Calculated properties

InAs, Mg incorporated on the In sublattice, in the q = -1 charge state by HSE06 => magnesium–arsenic distance for the 4 closest arsenic neighbors 2.60 Å, radial force constant kr between Mg and each of its 4 nearest As neighbours 4.0 eV/Å²